formula, symmetry, functional, result
NpAlLaO₆, P-31c, r²SCAN, magnetization 0.093 T
HfRu2IrB, P4/mmm, r²SCAN, Hf 5d contribution to N(E_F) in states per eV per Hf atom 0.029; Ru 4d contribution to N(E_F) in states per eV per Ru atom 0.47; Ir 5d contribution to N(E_F) in states per eV per Ir atom 0.26; B 2p contribution to N(E_F) in states per eV per B atom 0.009
AlMoTi₂, Fm-3m, r²SCAN, Ti 3d contribution to N(E_F) in states per eV per Ti atom 1.07; Mo 4d contribution to N(E_F) in states per eV per Mo atom 0.31; Al 3p contribution to N(E_F) in states per eV per Al atom 0.17
NbTi₂HfC₄, P2/m, r²SCAN, DOS(E_F) 0.21 per eV per atom
Co₅VSc₂B₂, P4/mbm, r²SCAN, ρ_calc 6.80 g cm⁻³
SbS2, C2/m, r2SCAN+rVV10, "m*_h,b 0.28 m_0; m*_h,a 0.29 m_0; out-of-plane hole effective mass (⊥ ab) 3.3 m_0"
Ac2CdMnO6, C2/m, r2SCAN+U, Cd-site V_zz -2.26 ×10²¹ V/m²; η of the EFG at Cd 0.48; Mn-site V_zz 0.51 ×10²¹ V/m²; η of the EFG at Mn 0.60; modulus of the manganese nuclear quadrupole coupling e²Qq/h 4.04 MHz; highest nuclear quadrupole resonance frequency of manganese 1.14 MHz
Cu₃NiLa₃, Imm2, r²SCAN, "lanthanum 5d occupation number per atom 2.3; lanthanum 5d band centre (filled states only, Fermi level at zero) -1.92 eV; lanthanum 4f occupation number per atom 0.2; lanthanum 4f band centre (filled states only, Fermi level at zero) -1.72 eV; nickel 3d occupation number per atom 8.9; nickel 3d band centre (filled states only, Fermi level at zero) -1.78 eV"
PdNb₂Ti₆, P-1, r²SCAN, ⟨V_Bader⟩(Ti) 13.8 Å3; ⟨V_Bader⟩(Nb) 22.6 Å3; ⟨V_Bader⟩(Pd) 24.2 Å3
PtPdCaSr, Amm2, r²SCAN, imaginary part of the dielectric constant due to interband transitions at 3 eV 9.2; imaginary part of the dielectric constant due to interband transitions at 5 eV 5.1
Pt₂MnTi, P4/mmm, r²SCAN, perceptual lightness L* 83; CIELAB a* -2; colour coordinate b* 3; CIELAB chroma C* 3
ordered Hf₀.₅Ti₀.₅Zn, P4/mmm, r²SCAN, unscreened Drude ħω_p 4.56 eV; lowest principal unscreened plasma frequency 3.59 eV; first (lowest) plasmon energy 14.73 eV; LSPR quality factor −ε′/ε″ (λ = 633 nm) 0.06; solar absorptivity of the opaque material 44 %; T_lum (film thickness 10 nm) 28 %